First-principles data

Formula & Symmetry & System & Method & Remark & Result \\
\hline
Sn$_{3}$Ni$_{5}$Li & P6$_{3}$/mcm & (10-10) slab & r2SCAN & on the LiNiSn side of (10−10), C next to Ni, O to Li and Sn & energy barrier for CO$_{2}$ dissociation from the molecularly adsorbed state (r²SCAN) 0.57 eV; CO$_{2}$ dissociated-state energy with the fragments next to each other (r2SCAN meta-GGA) -1.17 eV \\
In5Te & Cm & (20-1) surface & r2SCAN & on the In side of (20−1), next to In & energy barrier for CO$_{2}$ dissociation from the molecularly adsorbed state (r²SCAN) 1.34 eV; r2SCAN CO$_{2}$(g) dissociative chemisorption barrier 1.26 eV; r2SCAN transition-state energy for CO$_{2}$ dissociation 1.26 eV \\
antiperovskite InNi$_{3}$N & - & (100) slab & r2SCAN & on the NiIn side of (100), C next to Ni, O to In and Ni & energy barrier for CO$_{2}$ dissociation from the molecularly adsorbed state (r²SCAN) 0.47 eV; CO$_{2}$ dissociated-state energy with the fragments next to each other (r2SCAN meta-GGA) -0.17 eV \\
Pd$_{5}$B$_{2}$ & C2/c & (100) slab & r2SCAN & on (100), C next to Pd, O to B & energy barrier for CO$_{2}$ dissociation from the molecularly adsorbed state (r²SCAN) 0.15 eV \\
Pd6SnSi2 & P-6 & (11-21) surface & r2SCAN & on the PdSnSi side of (11−21), nearest to Pd and Si & energy barrier for CO$_{2}$ dissociation from the molecularly adsorbed state (r²SCAN) 0.52 eV; r2SCAN transition-state energy for CO$_{2}$ dissociation 0.40 eV; CO$_{2}$ dissociated-state energy with the fragments next to each other (r2SCAN meta-GGA) 0.18 eV \\
Pt$_{6}$LaSrP$_{2}$ & P4mm & (201) slab & r2SCAN & on the Pt side of (201), C next to Pt, O to La and Pt & energy barrier for CO$_{2}$ dissociation from the molecularly adsorbed state (r²SCAN) 1.42 eV; r2SCAN CO$_{2}$(g) dissociative chemisorption barrier 0.55 eV; CO$_{2}$ dissociated-state energy with the fragments next to each other (r2SCAN meta-GGA) 0.39 eV; r2SCAN transition-state energy for CO$_{2}$ dissociation 0.55 eV \\